Computed values

Formula	System	Functional	Remark	Result
Cu on Ti's site in amorphous TiN	mean over sites	RPBE on r2SCAN geometries	not checked against measurements; a learned potential made the glass; only 2 sites gave a value; sites were chosen for an easy hop of the host's atom	activation barrier for a jump into an adjacent vacant Ti site 0.16 eV; difference in vacancy-mediated diffusion activation energy from Ti self-diffusion, taken as barrier difference less vacancy binding energy -0.77 eV
Ir on Ti's site in amorphous Ti42C17N41	mean over sites	r²SCAN	not checked against measurements; a learned potential made the glass; sites were chosen for an easy hop of the host's atom	activation barrier for a jump into an adjacent vacant Ti site 1.05 eV
copper in place of an titanium atom in amorphous Ti42C17N41	averaged over sites	r²SCAN	not checked against measurements; a learned potential made the glass; some hops end in hardly any well; sites were chosen for an easy hop of the host's atom	activation barrier for a jump into an adjacent vacant Ti site 0.66 eV
gallium in place of an titanium atom in amorphous Ti42C17N41	averaged over sites	r²SCAN	not checked against measurements; a learned potential made the glass; some hops end in hardly any well; sites were chosen for an easy hop of the host's atom	activation barrier for a jump into an adjacent vacant Ti site 0.66 eV
boron in place of an titanium atom in amorphous Ti42C17N41	averaged over sites	RPBE on r2SCAN geometries	not checked against measurements; a learned potential made the glass; sites were chosen for an easy hop of the host's atom	activation barrier for a jump into an adjacent vacant Ti site 1.55 eV